First-principles data

| compound | space group | system | functional | remark | result |
|---|---|---|---|---|---|
| F-terminated m-HfO2(-111) (18.3 F nm⁻²) | - | top Hf atom (originally bonded to already come out onto the surface, 6.3 Å from its site, and has 6 F) carrying 2 acac (the surface has 2 F fewer), on a reconstructed surface, cell area 1.31 nm² | r2SCAN+rVV10 | the surface has many rebuilt forms, and lower ones may exist; the surface is metastable, as it has a lower form | Bader net atomic charge (NAC) of Hf 2.81 e; net Bader charge of all ligands -1.10 e; outward relaxation of the Hf atom -0.24 Å; minimum Hf-surface bond length 2.13 Å; number of unbroken bonds between the Hf atom and the surface 3 |
| the aqueous oxidation of the Si-H bond of Si(SiH3)(NH2)(OH)-H (a cluster model of silicon with nitrogen) by HO2⁻ | - | 3 further explicit waters, etchant at 1 mol/L, multistep oxidation | ωB97M-V/SMD//B3LYP-D4 | this method missed its lab check; probably overstates the barrier, as another protonated group would leave first; probably too high, as this functional overestimates saddles with a long O-O bond | ΔG‡ at 25 °C (maximum rise in G from the reactants or any prior on- or off-path minimum) 58.6 kJ/mol; log10(k_Eyring/s⁻¹) per bond at 25 °C with 1 mol/L etchant 2.5; log k2 (Eyring, per bond, k2 in M⁻¹ s⁻¹, 25 °C, infinite dilution) 3.9 |
| substitutional iridium on an zirconium site in a-ZrB2 | - | unweighted average over sites | RPBE on r2SCAN geometries | not checked against measurements; a learned potential made the glass | formation energy of the substitutional atom, bulk Ir and Zr references 1.43 eV |
| AlN | P6_3mc | PKA on the N sublattice, wurtzite phase, primary knock-on atom with 4 Al nearest neighbors, 192-atom simulation cell, T = 0 K, initial velocity along [-0.37 1 -0.63 0.32], 20° from the vector to a nearest neighbor, aimed 0.7 Å wide of the Al atom 1.8 Å ahead | r2SCAN molecular dynamics | - | max. KE of any other atom (E_PKA = 11.9 eV) 4.6 eV; max. KE of any other atom (E_PKA = 17.2 eV) 6.9 eV; max. KE of any other atom (E_PKA = 20.6 eV) 8.4 eV; max. KE of any other atom (E_PKA = 24.8 eV) 10.1 eV; max. KE of any other atom (E_PKA = 29.7 eV) 12.1 eV; max. KE of any other atom (E_PKA = 35.7 eV) 14.3 eV |
| B4C | Cm | nitrogen at an interstitial site | r2SCAN | - | nitrogen Bader net charge at a total defect charge of 0 -1.97 e; nitrogen Bader net charge at a total defect charge of -1 -2.29 e |
| aqueous [CoCl5(OH)]³⁻ ion | - | singlet octahedral complex | ωB97M-V/SMD//B3LYP-D4 with 12 explicit outer waters | a closed shell was kept, though an open one is lower; a species often fell apart among outer waters | sum of IAO charges on the outer-shell water molecules -0.67 e |
| unmodified tungsten (110) | - | ordered monolayer of the carboxylic acid C19H38O2 (R-COOH → RCOO* + ½ H2, R = octadecyl) | rev-vdW-DF2 | not checked against measurements; a small difference, which magnifies errors | ΔE per added molecule (4.04 → 4.72 molecules/nm², ΔE < 0 favorable) -4.1 eV |
| gaseous [Mg(NMe2)2]2 | - | - | PBE0-D3(BJ) | - | permanent dipole moment 0.13 D; energy of the highest-lying occupied molecular orbital -5.05 eV; calculated HOMO-LUMO energy gap 4.29 eV; E_ZPVE 855.3 kJ/mol; S°(298 K) 640 J/(mol K); harmonic wavenumber of the strongest infrared band 2925 1/cm |
| atomic chlorine adsorbed as a layer on Si-terminated NbSi2(10-12) | - | slab cell with a surface area of 1.53 nm² | optB88-vdW//rev-vdW-DF2 | not checked against measurements; the surface itself rearranges | ΔEf per adsorbate at 6.5 nm^-2 vs. Cl2(g), mean -2.19 eV; ΔEf per adsorbate at 7.8 nm^-2 vs. Cl2(g), mean -2.05 eV; ΔEf per adsorbate at 9.1 nm^-2 vs. Cl2(g), mean -1.96 eV; ΔEf per adsorbate at 11.1 nm^-2 vs. Cl2(g), mean -1.80 eV |
| gas-phase reaction GeCl3(OEt) → GeCl3 + OEt | - | - | a collision-limit estimate on CCSD(T)//PBE0-D3(BJ) | not checked against measurements | log10(k∞,max/s⁻¹) at 200 °C -21.3; log10(k∞,max/s⁻¹) at 300 °C -14.1; log10(k∞,max/s⁻¹) at 400 °C -9.0 |
| gaseous propene | - | C atom (bonded to H and 2 C), in the isolated-molecule limit | r2SCAN ΔSCF on r2SCAN+rVV10 geometries | - | C 1s photoelectron peak position on a vacuum-referenced binding-energy scale calibrated with one experimental line 290.76 eV; ΔEB(C 1s) relative to C bound to 4 H in CH4(g) -0.08 eV; initial-state contribution to the C 1s core-level shift relative to C bonded to 4 H in gas-phase CH4 0.73 eV; final-state effect on the C 1s core-electron binding energy shift from C bonded to 4 H in gaseous CH4 -0.81 eV |
| bare Pnma-NiSi(010) (shortest cell edge along b) | - | surface Ni atom (bonded to 4 Si, and to Se of the adsorbate; 0.1 Å above the adsorbate-free surface's top heavy atom) beside reacted H2Se (split into Se (on Ni and Si) and 2 × H (on Si)), areal coverage of 0.89 per square nanometer | r2SCAN on r2SCAN+rVV10 geometries | the thin slab distorts; the surface is metastable, as it has a lower form; other products may be lower | Bader charge on Ni in the ground state -0.37 e; Bader charge of Ni with the core hole (hole charge included) -0.02 e |
| Ni substituting for one Al atom in the top layer of Al/Co-terminated CoAl(110) | - | - | BEEF-vdW on rescaled rev-vdW-DF2 geometries | the same calculation in rev-vdW-DF2 missed its lab check on pure metals | substitutional formation energy referenced to ferromagnetic solid Ni and to solid Al 1.70 eV; segregation energy relative to the equivalent site 4.1 Å below the surface (negative if this site is favored) -0.08 eV |
| bulk CoCl2 | R-3m | etch reaction CoCl2(s) + HBr(g) → CoClBr(g) + HCl(g) | r2SCAN+rVV10 | - | overall reaction energy, normalized per atom removed 2.17 eV |
| amorphous SiBCN (hydrogen content 8 at.%, cell composition Si28B24N54C8H10) | - | one Ne atom, bottleneck of one cell, ring = 4 Si + 3 B + 7 N, d(bottleneck center–nearest atom) = 1.85 Å in the unperturbed host, guest–host d_min = 2.25 Å for Ne···N | rev-vdW-DF2 on r2SCAN+rVV10 geometries | not checked against measurements; the glass is a bond-switching model | permeation barrier (highest point on the lowest-barrier path through the glass, relative to the free gas) 1.71 eV; percolation barrier for diffusion through the glass, measured from the deepest site 1.81 eV |
| amorphous 4:1:1 indium-gallium-zinc oxide | - | O atom (bonded to 3 In; 3.74 Å from the defect) at interstitial H (charge -1; as a hydroxyl; nearest metals Ga at 2.5 Å, In at 2.6 Å, In at 2.7 Å, Ga at 2.8 Å and In at 3.1 Å) | LAK on r2SCAN geometries | such values missed their lab check; a learned potential made the glass; metals trap two of the electrons, and in HSE06 such forms are almost never as stable as charge +1; includes a lasting rearrangement of the glass | ¹⁷O NMR quadrupolar coupling parameter C_Q 5.76 MHz |
| gaseous RuF(CO)2 | - | name: dicarbonylfluororuthenium | B2GP-PLYP-D3(BJ)//ωB97X-D3(BJ) | not checked against measurements | vertical ionization potential 10.08 eV; vertical electron affinity (VEA) 2.74 eV; EA (adiabatic) 2.99 eV; negative-ion vertical detachment energy 3.09 eV |
| hydrogenated amorphous silicon carbonitride (SiCN:H) with 39% H (modelled as Si36N22C28H54) | - | reaction Si-C + NH3 → Si-NH2 + H-C of one molecule with one Si-C bond, at one 1.85 Å bond picked as typical, with the attacked Si bonded to 1 H, 1 N and 2 C, and the leaving C to 1 H and 3 Si at angles of 106°, 110° and 116° to the bond | r2SCAN+rVV10 | the glass is a bond-switching model | zero-point energy correction to the pre-reaction complex energy (relative to the free gas and the empty glass) 0.07 eV; ΔZPE of reaction (vs. free molecule + bare glass) 0.10 eV |
| COOH* → CO2* + H* on the Sc/Si-terminated ScSi(010) surface (lattice constants c < a < b) | - | - | rev-vdW-DF2 | not checked against measurements; the program warned about an electronic state | ΔEr (each adsorbed species calculated separately) -1.32 eV |
| (101)-oriented α-cristobalite SiO2 with a single-silanol surface concentration of 4.9 × 10¹⁴ cm⁻² | - | C atom (in C9H17HfN2O3; bonded to H and 2 C; C-C 1.34 to 1.48 Å) of the adsorbed product of the step O-Hf(C5H5)(NMe2)2* + O3 → O-Hf(NMe2)2(C5H5O3)* (earlier: HfCp(NMe2)3 binds at O-H and loses NMe2 as HNMe2), areal coverage of 0.61 per square nanometer | r2SCAN on r2SCAN+rVV10 geometries | the product may have lower forms | Bader charge on C in the ground state -0.11 e; Bader charge of C with the core hole (hole charge included) -1.16 e; core-hole-induced increase in the adsorbate's Bader electron count (overestimates CT) 0.08 |
| Al0.83Sc0.17N (wurtzite, compensated vacancies, cation sites 2.08% vacant, N sites 2.08% vacant) | - | zero pressure, one Al39Sc8N47 SQS | PBEsol | - | static dielectric constant perpendicular to c at fixed strain 9.46; κ33 (static, fixed strain) 12.29 |
| amorphous 2:1:2 indium-gallium-zinc oxide | - | Zn atom (bonded to 4 O; 3.70 Å from the defect) at interstitial H (charge -1; as a hydroxyl; nearest metals Ga at 2.3 Å, In at 2.4 Å, Zn at 2.7 Å, In at 2.7 Å and Zn at 2.8 Å) | r2SCAN | not checked against measurements; a learned potential made the glass; it may ionize in a larger cell; metals trap two of the electrons, and in HSE06 such forms are almost never as stable as charge +1; without the cell's charged background, about 0.2 eV higher per unit of positive charge; with the core hole its sign may differ | initial-state ΔBE(Zn 1s) vs. the Zn mean in the defect-free film 0.18 eV; initial-state Zn 1s core-level shift (CLS) from the same atom's binding energy in the pristine structure 0.08 eV |
| CHCCH(ads) → CHC(ads) + CH(ads) on Rh(111) | - | - | rev-vdW-DF2 | not checked against measurements | ΔEr (each adsorbed species calculated separately) -0.03 eV |
| Ru/Ta(100) (single adatom) | - | - | transition-state theory on PBEsol with r2SCAN+rVV10's prefactor | the same calculation in r2SCAN+rVV10 missed its lab check on barriers | single-path hopping rate in the most favourable direction at 25 °C 9.9e-20 s⁻¹; single-path hopping rate in the most favourable direction at 100 °C 2.1e-13 s⁻¹; single-path hopping rate in the most favourable direction at 250 °C 3.5e-06 s⁻¹; single-path hopping rate in the most favourable direction at 400 °C 0.035 s⁻¹ |
| CuAl | C2/m | atomic site-swapping disorder, LRO parameter 0.50, ordered = 1, random = 0 | LDA on PBEsol geometries | not fully relaxed | Fermi-level DOS per atom 0.26 states/(eV atom); energy per atom relative to the perfect crystal 0.133 eV per atom |
| wurtzite ZnO | P6_3mc | pair made of a vacant zinc site and copper incorporated on the zinc sublattice, charge -1, spin 1, about Cs symmetry, nucleus: O with 1 Cu at 1.91 Å and 3 Zn at 2.01 to 2.03 Å, 1.91 Å from the atom with the most spin, mean of 2 alike | r2SCAN on HSE06 geometries | in a test radical the isotropic part was over 25% off the all-electron value | isotropic hyperfine parameter a for ¹⁷O -26.8 MHz; ¹⁷O dipolar hyperfine coupling T (A∥ = a_iso + 2T) -14.6 MHz |
| freestanding (011)-oriented ZrO2 thin film 8 cation layers thick, cut from the ferroelectric orthorhombic Pca2_1 phase | - | polar axis c, with 1 × (O²⁻ added on the positive face and O²⁻ taken off on the negative face) per 38 Å² cell | HSE06 on r2SCAN+rVV10 geometries | this method missed its lab check; it may have no barrier to the lower form; only metastable; the k-mesh can miss a band edge | bulk-based ionization potential (IP) of the positive polar face 7.94 eV; bulk-referenced ionization potential of the negatively polarized surface 6.36 eV |
| (001) face of silicon (2×1 structure, rest of the surface covered with H) | - | band of the Ge-Si stretch of SiH3 bonded to Ge (one mode per cell) at the reacting site after the step SiH3CH3(g) → SiH3* + CH3* (at the two atoms of one dimer (bare Ge and bare Ge)), 2.4 nm² per periodic cell | rev-vdW-DF2 | the product may have lower forms | average bond length for the stretching mode 2.386 Å |
| (111)Si/SiO2 structure | - | O atom (bonded to 2 Si at 1.60 to 1.67 Å with an angle of 151°; 4.0 Å from the defect's centre; 0.9 Å into the amorphous SiO2 from the interface) at interstitial H (charge -1; 3.0 Å into the Si from the interface) in a stack | r2SCAN ΔSCF on HSE06 geometries | atoms' shifts narrowly missed their lab check; one small model of the interface | O 1s chemical shift from the average binding energy in the bulk-like region of the amorphous SiO2 in the absence of the defect -1.54 eV |
| C2H4 on 2×1-reconstructed Si0.5Ge0.5(100) with both atoms of each dimer capped by one Cl | - | molecular adsorbate, areal density 0.82 nm⁻² | r2SCAN+rVV10 | one random arrangement of the alloy; at best metastable, as a reacted form is lower in r2SCAN+rVV10 | surface distortion energy 0.00 eV; adsorbate distortion energy 0.00 eV; adsorbate-surface interaction energy E_int at the adsorbed geometry -0.17 eV; E_ads,nl (nonlocal dispersion part of the adsorption energy) -0.11 eV; adsorption-induced change in zero-point energy 0.02 eV; maximum harmonic frequency of the adsorbate 3221 1/cm |
| Pd3Si | Pnma | - | r2SCAN+rVV10//rev-vdW-DF2 | not checked against measurements; counts from a falsely ferromagnetic state of an element | Gibbs free energy of formation at 200 °C (harmonic approximation) -0.617 eV per atom; Gibbs free energy of formation at 300 °C (harmonic approximation) -0.619 eV per atom; Gibbs free energy of formation at 400 °C (harmonic approximation) -0.620 eV per atom |
| beta-Ga2O3 | C2/m | N on O's site next to a vacancy of Ga, charge -1, spin 1/2, on the Ga site with 4 O at a mean 1.84 Å and the O site with 3 Ga at a mean 1.87 Å, about C1 symmetry, nucleus: Ga with 3 O at 1.83 to 1.88 Å and 1 N at 1.93 Å, 1.93 Å from the atom with the most spin | HSE06 | this charge is never the stable one | CQ(⁶⁹Ga) 37.1 MHz; asymmetry of the EFG tensor 0.52; atomic spin population (Voronoi partitioning) 0.005 electrons; s-orbital spin population in the atom's PAW sphere -0.006 electrons; local p-channel spin population (PAW-sphere projection) -0.003 electrons; atomic d spin population ρd (PAW sphere) 0.009 electrons |